Calculated properties

According to HSE06-D3(BJ)//r2SCAN+rVV10 with a CCSD(T) cluster correction, the etch step (*O)3SiF + HF(g) + iPrOH(g) → (*O)2SiF2 + *OH + CH3(CH(CH3)(OH))(g) (HF breaking the Si-O back bond, with iPrOH as the proton's relay) on amorphous SiO2 with 4.1 OH per nm² (at the Si that starts bonded to F at 1.58, O at 1.60, O at 1.61 and O at 1.63 Å, whose 1.61 Å bond breaks, 1.45 nm² cell) (remark: r2SCAN+rVV10 missed its lab check on barriers; a higher saddle may lie on the way; one patch of a glass that a learned potential made; one site of one small amorphous model; the reference surface relaxed to a lower form; the surface is metastable, as it has a lower form) has an E(TS) − E(adsorbed reactants) of 1.21 eV.